Calculated properties

- thermal ALD of NiSi on Ni/Si-terminated NiSi(010) (axes b < a < c) from Ni(dmap)2, then Si2Cl6, then H2, doses: 10 Pa for 2 s then 100 Pa for 10 s then 100 Pa for 10 s, with 5 s purges, dmap: 1-dimethylamino-2-propoxide: a mean-field microkinetic model on r2SCAN+rVV10//rev-vdW-DF2 (worse than guessing on published processes) (remark: this model missed its lab check; growth from the precursor alone may be false; the precursor already loosens a ligand as it lands; the model has no sink for the precursor's carbon, so any that stays limits growth; saturation is unsure, as dense layers rebuild the surface; no growth of NiSi; that may be false, as this functional puts deposition too far uphill) net areal density of Ni atoms added per cycle at 100 °C 0.00 atoms/nm², net areal density of Si atoms added per cycle at 100 °C 0.00 atoms/nm², net areal density of Ni atoms added per cycle at 200 °C 0.12 atoms/nm², net areal density of Si atoms added per cycle at 200 °C 0.00 atoms/nm²